| compound | space group | method | remark | result |
|---|---|---|---|---|
| HfTiNi2 | No. 11 | r2SCAN | - | size of the Ti NMR quadrupolar coupling C_Q 8.70 MHz; highest ν_NQR(Ti) 1.80 MHz |
| Sr3Rh2Au2Ge4 | Immm | r2SCAN | - | Fermi-level density of states 0.36 per eV per atom |
| MnGa | I4/mmm | r2SCAN | metallic, and in good metals electrons carry most of the heat | bulk/shear modulus ratio 1.74; longitudinal wave speed c_L 4.55 km s⁻¹; shear wave velocity 2.60 km s⁻¹; Debye sound velocity v_D 2.89 km s⁻¹; Debye temperature 343 K; theoretical minimum κ_L 0.86 W/m·K |
| Heusler TiMnCo2 | No. 225 | r2SCAN | - | magnetic moment per atom 1.25 μB per atom |
| AgGa2Sn2 | No. 127 | r2SCAN | - | 4d-projected electron count per Ag site in the occupied bands 9.8; barycentre of the filled part of the Ag 4d band referenced to the Fermi energy -5.01 eV; 4s-projected electron count per Ga site in the occupied bands 1.3; barycentre of the filled part of the Ga 4s band referenced to the Fermi energy -5.99 eV; 4p-projected electron count per Ga site in the occupied bands 2.1; barycentre of the filled part of the Ga 4p band referenced to the Fermi energy -4.02 eV |
| Pb2NiPaS5 | No. 36 | r2SCAN | - | effective electron mass in the c direction 3.4 m_e; m_e*[100] 6.8 m_e |
| Ni4Ge3Si | No. 11 | r2SCAN | - | real part of the relative permittivity at 633 nm 2.9; imaginary relative permittivity (2nk) at 633 nm 24 |
| Rb3Cu2CoF9 | No. 8 | r2SCAN+U | - | conduction-band effective mass along b 1.2 m_e; conduction-band effective mass at 11° from the normal to the (001) plane 6.4 m_e; effective electron mass at 11° to the a direction 21 m_e |
| Ni2Rh3O8 | No. 12 | r2SCAN+U | metallic, and in good metals electrons carry most of the heat | bulk/shear modulus ratio 2.29; longitudinal wave speed c_L 5.90 km s⁻¹; shear wave velocity 3.10 km s⁻¹; Debye sound velocity v_D 3.46 km s⁻¹; Debye temperature 466 K; theoretical minimum κ_L 1.4 W/m·K |
| K3TiCl6 | No. 14 | HSE06 | - | computed E_g^dir 2.81 eV |
| Na3Tl3CrBr8 | No. 12 | r2SCAN+U+rVV10 | - | magnetic moment at the Cr site 3.61 μB |
| Y2CuSn3 | Fmmm | r2SCAN | - | mean Bader atomic volume of yttrium 18.0 Å3; mean Bader atomic volume of copper 19.1 Å3; mean Bader atomic volume of tin 30.6 Å3 |